Calculated properties

We ran ωB97M(2)//PBE0-D3(BJ) on the gas-phase reaction CH2NH → CHNH + H (remark: not checked against measurements) and found that its molar reaction enthalpy at 298 K is 400.2 kJ/mol.
We ran rev-vdW-DF2 on loss of one I atom from adsorbed SiFI2 to the surface, forming SiFI* and I*, on Si-terminated TaSi2(10-12) (remark: not checked against measurements; the surface itself rearranges) and found that its reaction energy at infinite separation of the adsorbed species is -0.34 eV.
We ran HSE06 hybrid DFT on Pca2₁ Hf0.5Zr0.5O2 with 3.12% Cd on cation sites, compensated by vacancies on 1.56% of O sites (fully relaxed, single Zr16Hf15CdO63 SQS) and found that its mean static relative permittivity at constant strain is 22.7, its static dielectric constant along the long a axis at fixed strain is 19.8, its clamped static relative permittivity along b is 24.0 and its ε_33^S (static, polar axis c) is 24.2.
We ran optB88-vdW//r2SCAN+rVV10 on the reaction O-H* + HfCl4 → O-HfCl3* + HCl at a full inhibitor layer of methanesulfonic acid (bound by MeSO3H + OH* → CH3SO3* + H2O; 4.2 per nm²), less one molecule per cell, on amorphous HfO2 with 6.7 OH per 100 Å² of surface (1.19 nm² of surface per supercell) (remark: not checked against measurements; one patch of a glass that a learned potential made; the reference layer relaxed to a lower form) and found that its ΔE‡ relative to the separated reactants is -0.51 eV, its activation energy E_a referenced to the adsorbed state is 0.70 eV, its E_TS(inhibited) − E_TS(uninhibited), each at its best site is 0.98 eV and its ΔE_rxn (separated reactants → separated products) is -0.54 eV.
When a full inhibitor layer of hexamethyldisilazane (bound by SiMe3(NHSiMe3) + H* → SiC3H9* + SiC3H11N) on amorphous Al2O3 with 7.2 OH per 100 Å² of surface (1.11 nm² slab cell, inhibitor loading 2.7 molecules/nm²) is calculated with r2SCAN+rVV10 (remark: one patch of a glass that a learned potential made; the slab has a lower form; this layer may not form), the diameter of the largest gap after removing the most weakly bound molecule is 4.8 Å, the van der Waals footprint of the molecules as a fraction of the surface area is 0.77, the largest opening diameter is 3.3 Å and the average height of each molecule's highest atom above the surface is 3.6 Å.
We ran r2SCAN+rVV10 on the etch step *NbBr2 + *Br → NbBr3(g) (the Nb is an adatom, and takes Br from the terrace) on Nb(110) with 3.3 Br per nm² on its terrace (1.23 nm² cell) (remark: not checked against measurements) and found that its forward activation energy is 0.52 eV and its activation energy of the reverse reaction, measured from the adsorbed products is 0.31 eV.
When C at an interstitial site (C_{i}) in β-Si3N4 (charge +1, spin 1/2, about C1 symmetry, nucleus: Si with 4 N at 1.70 to 1.73 Å, 2.54 Å from the atom with the most spin) is calculated with r2SCAN on HSE06 geometries, the ∫(ρ↑ − ρ↓) dV over the atom's Voronoi cell is 0.023 electrons.
We ran transition-state theory on HSE06-D3(BJ)//r2SCAN+rVV10 on the reaction O-H* + Ru(C6H6)(chd) → O-Ru(C6H6)(chd·H)* (Ru(C6H6)(chd) = (benzene)(1,3-cyclohexadiene)ruthenium) at a full inhibitor layer of (dimethylamino)trimethylsilane (bound by SiMe3(NMe2) + H* → SiC3H9* + C2H7N; 2.8 per nm²), less one molecule per cell, on amorphous SiO2 with 4.1 OH per nm² (1.45 nm² cell, gas at 10 Pa) (remark: not checked against measurements; an unconfirmed saddle; one patch of a glass that a learned potential made; the product can fall back, so it assumes a further step that takes 1 s; the slab has a lower form; with estimated vibrations) and found that its common logarithm of the net per-site reaction rate in s⁻¹ at 150 °C, competition from other reactions ignored is -17.5, its common logarithm of the net per-site reaction rate in s⁻¹ at 250 °C, competition from other reactions ignored is -17.1 and its common logarithm of the net per-site reaction rate in s⁻¹ at 350 °C, competition from other reactions ignored is -16.8.
We ran r2SCAN with spin–orbit coupling on L12 Pt3Ag (remark: not checked against measurements) and found that its specific Sharvin conductance, (001) plane is 0.985 ×10¹⁵ S/m², its specific Sharvin conductance, (110) plane is 0.986 ×10¹⁵ S/m², its specific Sharvin conductance, (111) plane is 0.970 ×10¹⁵ S/m² and its orientation-averaged ballistic conductance per unit area is 0.991 ×10¹⁵ S/m².
When wurtzite AlN co-doped with Ca (12.5% of cation sites) and Zr (12.5% of cation sites) (cell relaxed to zero stress, single Al36Ca6Zr6N48 SQS, all units switched together via the layered hexagonal phase) is calculated with r2SCAN+rVV10 (remark: this method missed its lab check; real films switch at far lower fields), the E_c,int from the path's maximum slope, forward direction is 21.3 MV/cm and the intrinsic E_c from the steepest slope of the path (backward) is 19.6 MV/cm.
We ran RPBE on V_NbV_Si in NbSi2 [P6_222] (remark: the same calculation in r2SCAN missed its lab check on diffusion in compounds) and found that its effective formation energy at 300 °C and exact stoichiometry is 4.25 eV.
We ran HISS on an interstitial O2 molecule in amorphous In-Ga oxide (In:Ga = 1:1) (at a site beside a void where it rests at charge 0 as a triplet O2 molecule, with O bonded to no metal, and O bonded to no metal) (remark: a learned potential made the glass; not checked against measurements, and a related check on crystals missed; one site in one model) and found that its (0/2-) charge transition level below the CBM is 0.97 eV, its (0/-) charge transition level below the CBM is 1.06 eV and its (-/2-) charge transition level below the CBM is 0.87 eV.
We ran r2SCAN+rVV10 on one Zr atom on free-standing monolayer h-BN with a six-atom hole (one ring) (remark: not checked against measurements; the atom falls into the opening, which then holds it; leaving the opening costs more) and found that its through-plane migration barrier across the sheet from the landing site is 0.00 eV.
We ran r2SCAN-D4//PBE0-D3(BJ) on the gas-phase reaction CH2CHNCH2 → CH2CH + CH2N (remark: not checked against measurements) and found that its molar reaction enthalpy at 298 K is 341.7 kJ/mol.
When the elementary step N2H4* + Cl* → NH2NH* + HCl* on Ni(111) is calculated with harmonic transition-state theory on r2SCAN+rVV10//rev-vdW-DF2 (remark: the same calculation in rev-vdW-DF2 missed its lab check on barriers; probably too high; only an estimate, as no saddle converged), the log10 of the site-normalized forward rate constant in s⁻¹ at unit coverages, 200 °C is 0.4, the log10 of the site-normalized forward rate constant in s⁻¹ at unit coverages, 300 °C is 2.8, the log10 of the site-normalized forward rate constant in s⁻¹ at unit coverages, 400 °C is 4.6 and the base-10 logarithm of the per-site reverse rate constant in s⁻¹ at 300 °C and unit coverages is 11.6.
We ran r2SCAN molecular dynamics on the recoil ejection of H from the surface of clean Ru(0001) + 4.0 H/nm² (single trajectory, topmost H bonded to 3 Ru atoms of the slab and given 3.101 eV of kinetic energy along the outward normal, 0.76 nm² supercell, T = 0 K) and found that its force pulling the H atom back toward the surface at 2.28 fs is 1.78 eV/Å, its force pulling the H atom back toward the surface at 4.98 fs is 2.02 eV/Å, its force pulling the H atom back toward the surface at 8.82 fs is 1.07 eV/Å and its force pulling the H atom back toward the surface at 13.66 fs is 0.46 eV/Å.